DFT results

crystal & symmetry & case & method & result \\
\hline
ScSbSeTe$_{2}$ & R3m & 2D slab, 2-layer slab & PBE+D3(BJ) & computed bandgap 0.00 eV \\
ordered Zr$_{0.25}$Ti$_{0.75}$ & P6$_{3}$/mmc & (0001) slab, slab thickness = 9.4 Å & rev-vdW-DF2 & WF 4.54 eV \\
rock-salt YS & Fm-3m & (001) surface, 16.6 Å film & r2SCAN+rVV10 & electronic DOS in a window of about ±0.2 eV centered on the Fermi energy 0.389 states/eV per atom \\
RuNiGe$_{4}$ & R$\bar{3}$m & neutral vacancy on the Ru sublattice, 24-atom simulation cell & DFT-PBEsol & electronic DOS in a window of about ±0.4 eV centered on the Fermi energy 0.475 states/eV per atom \\